## erbium-doped ZrO$_{2}$ in the polar Pca2_1 phase, Er on 6.25% of cation sites with compensating V_O on 1.56% of O sites, (001) thin film, 0% epitaxial strain, one Zr$_{30}$Er$_{2}$O$_{63}$ SQS supercell, lowest unconstrained path found for ferroelectric switching of 32 f.u.
DFT-LDA results
remark: not checked against measurements
polarization reversal barrier: 23.6 meV per formula unit